First-principles data

At the TASK on r2SCAN+rVV10 geometries level, γ-polytype InSe (R3m) where Br occupies 2% of the Se sites, dopant density 3.4 × 10²⁰ cm⁻³ (bulk layered crystal, periodic array of neutral dopants, site beside 3 In (in its layer's upper half, along z), at the undoped r2SCAN+rVV10 lattice, site symmetry 3m, no spin-orbit coupling) (remark: not checked against measurements; another form is close in energy, and other methods may prefer it) shows a zone-folding-corrected Fermi velocity ratio v_F(doped)/v_F(undoped band) of 0.94, a spectral weight retained by the unfolded band at E_F of 85 %, a projection of the band onto Br atoms at the Fermi surface of 3.0 % and a projected weight of the undoped band on the atom to be replaced, at the Fermi surface of 0.7 %.
According to HSE06 ΔSCF on r2SCAN+rVV10 geometries, a Cl atom (bonded to Si of the surface) of reacted MoO2Cl2 (split into ClMoO2 (on Si) and Cl (on Si)) on bare silicon (111) in the adatom and rest-atom (2×2) reconstruction (coverage 0.65 per nm²) (remark: not checked against measurements; the real surface's full reconstruction is left out; other products may be lower; less sure, as electrons probably drifted into a level that the hole pulls down) has a Cl 2p3/2 BE shift (reference: Cl attached to Mo in MoO2Cl2 vapor) of -2.90 eV.
According to ωB97M-V/SMD//B3LYP-D4, the aqueous cleavage of the Si-O bond of Si(OSi(OH)3)2(OH)-OSi(OH)3 (a cluster model of SiO2) by water (helped by H3PO4) (3 further explicit waters, etchant at 1 mol/L, an alternative to the lowest path found, associative path) (remark: this method missed its lab check) has a free energy of activation ΔG_act (25 °C, max. rise from reactants or any prior minimum) of 87.1 kJ/mol.
According to DFT-HSE06, Cr_Hf in HfZrO4 (HZO) [Pc] (polar orthorhombic phase, Hf and Zr in alternate (001) planes, charge 0, spin 1, about C1 symmetry, nucleus: Zr with 7 O at 2.04 to 2.33 Å, 3.34 Å from the atom with the most spin) (remark: hardly checked against measurements for such a metal; the isotropic part is numerically unsure by about 3 MHz; the isotropic part lacks core polarization) has an A(⁹¹Zr) principal value (smallest in magnitude) of -3.88 MHz, an A(⁹¹Zr) principal value (middle in magnitude) of -4.21 MHz and a largest-magnitude principal value of the ⁹¹Zr hyperfine tensor of -5.64 MHz.
At the r2SCAN on HSE06 geometries level, Li_Ga–C_O in monoclinic gallia (charge +1, spin 1/2, on the Ga site with 6 O at a mean 2.00 Å and the O site with 4 Ga at a mean 2.01 Å, about Cs symmetry, nucleus: O with 3 Ga at 1.83 to 1.88 Å, 2.62 Å from the atom with the most spin) (remark: this charge is never the stable one; in a test radical the isotropic part was over 25% off the all-electron value) shows an a_iso(¹⁷O) of -31.6 MHz and an anisotropic part b of the ¹⁷O hyperfine interaction (A∥ = a_iso + 2b) of -6.70 MHz.
At the DFT (LDA) level, a bilayer of WSiGeN4 (N-Ge-N-W-N-Si-N from the bottom) on MoSi2N4 in AbBcBbA AbBcBbA stacking (sites lettered from the bottom, anions in capitals, strained to a common lattice) (remark: not checked against measurements) shows a relative energy with respect to AbBcBbA BcCaCcB stacking of 46.70 meV per unit cell, a vertical distance between the nearest atomic planes of adjacent layers of 3.567 Å and a dipole potential step (upper vacuum relative to lower vacuum) of 532.3 mV.
According to r2SCAN+rVV10, the band of the symmetric C-H stretch of CH3 bonded to N (6 modes per cell) at the reacting site after the step B-O-H* + Hf(NMe2)4 → B-O-Hf(NMe2)3* + HNMe2 (earlier: BCl3 binds at O-H and loses Cl as HCl, then H2O replaces the grafted group's Cl with OH, releasing HCl (twice)) on α-cristobalite SiO2(101) with 4.9 single silanols per nm² (1.6 nm² cell) (remark: the product may have lower forms) has an average interatomic distance in the bonds that stretch of 1.101 Å and an interatomic force constant along the bond axis, from the Cartesian Hessian of 27.4 eV/Å².
At the DFT-HSE06 level, Al_Hf–Al_Hf in monoclinic hafnium dioxide (charge -1, spin 1/2, about C1 symmetry, nucleus: O with 1 Al at 1.92 Å and 1 Hf at 2.18 Å, with the most spin) (remark: this charge is never the stable one) shows a p contribution to the site's PAW-sphere spin magnetisation of 0.619 electrons.
According to HISS, an O vacancy with 2 N in place of 2 O beside it near the interface of amorphous SiO2 on amorphous InGaZnO4 (6.4 Å into the amorphous InGaZnO4 from interface 1) (remark: one site in one model; shallow levels aren't counted; the defect moves or rebonds away from this site; a nearby site is lower; a lower state of another sort isn't counted; includes a wider rearrangement of the stack; a more oxidized form may be more stable) has a thermodynamically stable charge state with E_F at the valence band maximum of amorphous InGaZnO4 of 6 e and a stable charge state at the CBM of amorphous InGaZnO4 of 0.00 e.
At the ωB97X-D3(BJ) level, the gas-phase ligand exchange InF3 + SiCl4 → InClF2 + SiCl3F shows a length of the reacting In–F bond in the first reactant of 1.92 Å, a Mayer bond index for the In-F bond that reacts in the first reactant of 0.91, a Hirshfeld charge of In in the first reactant of 0.99 e, a r(Si-Cl) for the reacting bond of reactant 2 of 2.02 Å, a Si-Cl Mayer BO (reacting bond, reactant 2) of 1.25 and a charge on the silicon centre in the second reactant by Hirshfeld partitioning of 0.34 e.
According to rev-vdW-DF2, the dissociative step O2* → 2 O* on the Rh(111) slab precovered to 2.5 Me-amd nm⁻² (1.57 nm² cell, Me-amd: N,N'-dimethylacetamidinate) (remark: this method missed its lab check on clean surfaces' barriers; any barrier to entering the layer is left out) has an energy of the activated complex relative to the reactant in the gas phase of -1.93 eV.
At the ωB97M-V//ωB97X-D3(BJ) level, the gas-phase dissociation TaO(OH)(OtBu)2⁻ (in loosely held pieces) → TaO(OtBu)2⁻ + OH (remark: not checked against measurements; the ion is at best metastable) shows a ΔE_diss(0 K) of 4.40 eV.
According to DFT-r2SCAN, monoclinic HfO2 (P21/c) alloyed with Y and V at 9.38% and 9.38% of the metal sites, respectively (stress-free, one quasi-random Hf26Y3V3O64 cell) (remark: not checked against measurements) has a calculated band gap (counting any defect levels) of 2.20 eV.
At the DFT-r2SCAN level, anion-substituted WZ GaN ([P] = 4.17% of anions) (stress-free, Ga48P2N46 cell, uniform polarization reversal through the layered hexagonal structure) (remark: not checked against measurements) shows a barrier height for polarization switching of 513.6 meV per formula unit, an E_reversed − E_initial (dopants fixed in place) of 0.0 meV per formula unit and a c-axis spontaneous polarization, half the polarization change on switching of 131.0 μC/cm2.
At the DD-RSH-CAM level, Au_i in rhombohedral bismuth triselenide (remark: a lower state may be missing; a further charge may be stable; this method missed its lab check) shows a highest stable charge q of 1 e and a lower end of the stable charge-state range of 0.00 e.
According to DFT-HSE06, Y_Hf–F_O in tetragonal HfSiO4 (hafnium orthosilicate) [I41/amd] (charge +1, spin 1/2, about Cs symmetry, nucleus: Y with 7 O at 2.16 to 2.45 Å and 1 F at 2.30 Å, part of the defect, 2.45 Å from the atom with the most spin) (remark: the isotropic part lacks core polarization) has an yttrium-89 principal hyperfine coupling closest to zero of 2.95 MHz, a ⁸⁹Y principal hyperfine coupling constant (intermediate in magnitude) of 2.97 MHz and a ⁸⁹Y HFC principal value (largest in magnitude) of 3.17 MHz.